Simulation summary

Calculations on CH$_{3}$CH$_{2}$CH$_{2}$CH$_{3}$ on the Al-terminated (110) surface of Al$_{3}$Ti with detailed balance with unit sticking on optB88-vdW//rev-vdW-DF2 (remark: the same calculation in rev-vdW-DF2 missed its lab check on binding energies) yield a lg(k$_{des}$/s⁻¹) at T = 200 °C of 11.3, a lg(k$_{des}$/s⁻¹) at T = 300 °C of 11.9 and a lg(k$_{des}$/s⁻¹) at T = 400 °C of 12.4.

Calculations on the reaction C4H9S* + H2O → BuSH + OH* at a full inhibitor layer of butanethiol (bound by BuSH + OH* → C4H9S* + H2O; 3.3 per nm²) on amorphous HfO$_{2}$ with 6.7 OH per 100 Å² of surface (cell footprint 1.19 nm²) with r2SCAN+rVV10 (remark: this method missed its lab check on layers' densities and losses; one patch of a glass that a learned potential made) yield a reaction energy between isolated reactants and isolated products of 0.19 eV.

With DD-PBE0 on HSE06 geometries, we obtain for a Ge substitutional on N in GaN (charge +1, spin 1, about C3v symmetry, nucleus: Ga with 4 N at 1.92 to 1.96 Å, 4.98 Å from the atom with the most spin, mean of 6 alike) (remark: the isotropic part lacks core polarization) a gallium-69 contact hyperfine constant of 9.24 MHz and an anisotropic part (A∥ − a$_{iso}$)/2 of the ⁶⁹Ga hyperfine interaction of 2.16 MHz.

With r2SCAN+rVV10, we obtain for the reaction MoF6 → MoF5* + F* on native cobalt oxide, modelled as wurtzite CoO(0001) with 5.7 bridging OH/nm² (cell footprint 1.40 nm²) (remark: not checked against measurements; a structure isn't fully relaxed; other bonds change too) an E(adsorbed products) − E(separated reactants), with the surface annealed of -3.49 eV.

Calculations on the reaction Ru(EtCp)2 → C14H17Ru* + H* (by C-H scission; Ru(EtCp)2 = bis(ethylcyclopentadienyl)ruthenium) at a full inhibitor layer of butanethiol (bound by BuSH → C4H9S* + ½ H2; 5.7 per nm²), less one molecule per cell, on bare Ru(0001) (1.57 nm² cell) with r2SCAN+rVV10 (remark: not checked against measurements; an unconfirmed saddle) yield a transition-state energy relative to the separated reactants of 0.34 eV, an E$_{TS}$ − E$_{IS}$, with the adsorbed state as initial state (IS) of 1.02 eV and a TS energy on the inhibited surface relative to that on the uninhibited surface, each at its best site of 2.64 eV.

Calculations on the post-reaction complex of the ligand exchange HfF4 + AlCl3 → HfClF3 + AlCl2F in the gas phase (singlet) with PW6B95-D3(BJ)//ωB97X-D3(BJ) (remark: not checked against measurements) yield an enthalpy at 298 K with respect to the infinitely separated reactants of -151.9 kJ mol⁻¹.

With ωB97X-D3(BJ), we obtain for gaseous TaHF3 (name: trifluorohydridotantalum) a largest F–Ta–H bond angle of 122 °.

With optB88-vdW//r2SCAN+rVV10, we obtain for MoF6 adsorbed on a full inhibitor layer of acetylacetone (enol) (bound by Hacac → C5H7O2* + H*; 0.7 per nm²) on amorphous SiO$_{2}$ with 4.1 OH per 100 Å² of surface (cell footprint 1.45 nm²) (remark: not checked against measurements; one patch of a glass that a learned potential made; the slab has a lower form) an E$_{ads}$ of the molecule (negative = bound) of -0.85 eV.